DFT results

- Ga2Al4O8(O2) (space group Pnnm): r²SCAN crystallographic density Dx 3.52 g/cc, energy relative to the most stable decomposition products 111 meV per atom, cohesive energy per atom 5.64 eV per atom
- YPt5Ga2 (space group I4/mmm): r²SCAN E_f -0.9 eV per atom
- CuHgTe2 (space group I-42d): HSE theoretical Eg 0.0 eV
- Cs2Ba2O3 (space group R-3m): r²SCAN theoretical Eg 1.4 eV
- IrIn2 (space group Fm-3m), (331) face: r²SCAN work function 4.3 eV
- Na6CeO5 (space group I4mm): HSE theoretical smallest direct band-gap energy Eg,dir 4.08 eV, theoretical band-gap energy (incl. SOC) 4.03 eV
- Sr2NdRuO6 (space group P21/c), (11-3) face: r²SCAN γ_surf 1.1 J m⁻²
- MnAlB (space group Cmcm), (170) surface: r²SCAN γ_surf 1.5 J m⁻²
- BaSr2AlO4F (space group I4/mcm): r²SCAN crystallographic density Dx 5.26 g/cc, energy relative to the most stable decomposition products -11 meV per atom, cohesive energy per atom 5.75 eV per atom
- SiAs (silicon arsenide) (space group R3m): r²SCAN E_f -0.1 eV per atom
- Ba3As2P (space group P-62m): r2SCAN+rVV10 magnetic moment 0.0 μ_B/atom
- CoScCl (space group P-3m1): r2SCAN+rVV10 (remark: the magnetic order is undecided) magnetic moment 0.4 μ_B/atom
- ZnGa3Sb4 (space group I-42m): r²SCAN elastic shear modulus 22 GPa, Young's modulus 57 GPa
- La2Hf2O7 (lanthanum hafnium oxide) (space group Cmc21): G0W0 with spin-orbit coupling theoretical Eg 6.8 eV; vs measured: La2Hf2O7 (Fd-3m): band gap 5.6 eV (film, photoconductivity)
- HfFe6Ga6 (space group Immm), (011) face: r²SCAN γ_surf 1.9 J m⁻²
- CaCoSi2 (space group Cmcm), (010) face, spin-paired calculation: r²SCAN work function 2.6 eV